At the HSE06 level, an Ag-for-Cu substitution (site 2 of 3) in Cu3ZnF8 in Cm (1 out of 9) (remark: doubtful: the cells may be in different spin or electronic states, so their differences needn't come from the stated change) shows a net spin moment of the cell of 7 μB. According to r2SCAN, Ag2AlBSe4 in I-4 has a lattice constant a of 5.872 Å and a lattice constant c of 10.14 Å. At the rev-vdW-DF2 level, MoWCo4Ni2 in Cmmm shows a theoretical band gap of 0.00 eV. According to r2SCAN, a (10-10) slab of Sr2CaAg3 in P-3m1 (4.6 Å thick) has a surface energy of 0.60 J/m2. According to PBEsol, the (110) surface of TaRh2Ga in P4/mmm (4.1 Å film) has a work function of 4.51 eV. According to r2SCAN+D3(BJ), AgAt in F-43m has a theoretical smallest direct gap of 0.893 eV. At the CHGNet 0.3.0 (machine-learned potential) level, the (101) surface of CsCuF3 in P4/mbm (6.7 Å film) shows a surface energy of 0.20 J/m2. At the PBEsol level, a (101) slab of PdIn4 in P4/nbm (8.5 Å thick) shows a surface energy of 0.72 J/m2. At the r2SCAN level, a vanadium-for-Ge substitution in Ga2GeO5 in Pnnm (1 out of 4) (remark: doubtful: differences from other cells or methods may come from unequal k-meshes, smearings or other settings) shows a largest spin moment on one atom of 0.786 μB. At the r2SCAN level, a Nb-for-In substitution in delafossite CuInO2 in R-3m (x_Nb = 14.3%) (remark: doubtful: two programs disagree under PBEsol) shows a mean distance from the doped site to its 6 nearest neighbours of 2.082 Å. According to HSEsol, a neutral S vacancy (next to 1 Hf and 2 Zr) in a sheet of HfZr2S3Se3 (27-atom cell) has an ionization energy of 4.98 eV. According to r2SCAN+D3(BJ), a free-standing 2D crystal of Mg2BrI3 in Pm (layer count 3) has a theoretical band gap of 4.23 eV. At the PBEsol level, a (100) slab of Sc3AuO6 in P-1 (6.4 Å thick) shows a surface energy of 1.32 J/m2. At the HSE06 level, a (110) slab of HfS in I4_1md (17.9 Å thick) shows a theoretical band gap of 0.33 eV. At the r2SCAN level, a (010) slab of Au3In2Bi in Cmcm (11.5 Å thick) shows a work function of 4.12 eV. According to r2SCAN, ZrNb3CN3 in P3m1 has a lattice constant a of 3.052 Å and a lattice constant c of 11.01 Å. At the rev-vdW-DF2 level, a free-standing 2D crystal of VSn2S4Se2 in C2/m (1-layer) shows a net magnetic moment of 0.11 μB/atom. At the HSE06 level, the (11-20) surface of Mg2Zn3S4Te in R3m (3.9 Å film) shows a theoretical band gap of 3.44 eV. At the HSE06 level, Pd4Al7Co in Immm (close pair) (remark: doubtful: it includes the strain energy of another functional's geometry) shows an interaction energy of the pair (negative for attraction) of -0.143 eV. According to PBEsol, Sc3Zr3MnAs2 in P31m has a density of states within about 0.4 eV of the Fermi level of 1.094 states/eV per atom. According to PBEsol, a neutral Ni vacancy in Sr3NiAg in P-1 (30-atom cell) has a density of states within about 0.4 eV of the Fermi level of 0.827 states/eV per atom. According to OFR2, the (11-20) surface of Ti2Co2NiSi4 in P-3m1 (7.6 Å film) has a work function of 4.38 eV. At the rVV10 level, a free-standing 2D crystal of PdSnSe4 in C2/m (layer count 2) shows an electron affinity of 5.22 eV. At the r2SCAN level, the (10-11) surface of Lu2O3 in R-3c (9.2 Å film) shows an electron affinity of 2.01 eV. Experiment gives Lu2O3 (Ia-3) an electron affinity of 2 eV. At the PBEsol level, a (010) slab of Ga3AlN2As2 in Cm (5.3 Å thick) shows a surface energy of 0.45 J/m2. At the r2SCAN level, a (010) slab of TiCo6Al5 in Cmmm (12.0 Å thick) shows a density of states within about 0.2 eV of the Fermi level of 0.499 states/eV per atom. According to LDA, a (11-20) slab of VPdS2 in P-6m2 (9.2 Å thick) has a work function of 4.81 eV. At the HSE06 level, neutral antisite Hf on the Zn sublattice in HfNi2ZnAl4 in I4/mmm (supercell of 32 atoms) shows a density of states within about 0.4 eV of the Fermi level of 0.311 states/eV per atom. At the AM05 level, a (11-20) slab of PdNi3GeSi in P3m1 (4.0 Å thick) shows a density of states within about 0.2 eV of the Fermi level of 1.003 states/eV per atom. At the WC level, the (110) surface of La2BiTe in I41/amd (9.2 Å film) (remark: doubtful: it includes the strain energy of another functional's geometry) shows a surface energy of 0.86 J/m2. According to PBEsol, a (10-10) slab of Ti6Bi2P in P-62m (18.8 Å thick) has a density of states within about 0.2 eV of the Fermi level of 0.906 states/eV per atom. According to HSEsol, Hf4Zr3C2N5 in I4mm has a density of states within about 0.4 eV of the Fermi level of 0.223 states/eV per atom.